DFT results

Within CHGNet 0.3.0 (machine-learned potential), tetragonal CuSrSeF in P4/nmm ((001) in-plane biaxial strain of +1.5%, no out-of-plane cell relaxation) is found to have an E_strained − E_unstrained of 2.854 meV per atom and a mean in-plane stress (negative in compression) of 1.548 GPa.
Within r²SCAN, cubic palladium diphosphide (PdP2) in Pa-3 (cell parameters taken from NiP2) is found to have an average nearest-neighbor distance of 2.154 Å and a mean bond length between the Pd site and its 6 nearest neighbours of 2.280 Å.
Zr8FeCoZn2 in I4/mmm was studied in r²SCAN, where its DOS within ~0.4 eV of EF equals 0.768 states/eV per atom, its spin polarization P close to the Fermi level equals -13.77 %, its arithmetic mean of the Voigt and Reuss shear moduli equals 49.38 GPa, its E_VRH equals 128.7 GPa, its elastic stiffness coefficient c11 equals 161.2 GPa and its elastic stiffness coefficient c12 equals 88.87 GPa.
rhombohedral GaZr2B in R-3m (under biaxial strain of -1% in the (11-20) plane) was studied in r2SCAN+SOC, where its volume per atom equals 17.5 Å^3/atom.
trigonal Sn2Rh2YMg in P-3m1 was studied in MACE-MPA-0 (machine-learned potential), where its volume per atom equals 20.4 Å^3/atom.
rhombohedral SrPbPBr in R3m (under uniaxial strain of +1.5% in the [1-100] direction, other dimensions fixed) was studied in r2SCAN+rVV10, where its orientationally averaged effective hole mass (harmonic average) equals 0.835 mₑ, its E_strained − E_unstrained equals 1.284 meV per atom and its stress along the uniaxial loading direction (positive for tension) equals 0.957 GPa.
Within SevenNet-l3i5 (machine-learned potential), tetragonal FeMo4Ti5 in P4/mmm is found to have an E_form of -0.30 eV/atom.
orthorhombic Co5Mo in Cmmm (under biaxial strain of +1.5% in the (100) plane) was studied in r²SCAN, where its DOS within ~0.2 eV of EF equals 0.946 states/eV per atom, its spin polarization P close to the Fermi level equals -34.89 %, its maximum site-projected spin moment equals 1.721 μB, its E_strained − E_unstrained equals 3.382 meV per atom and its mean in-plane stress (negative in compression) equals 2.921 GPa.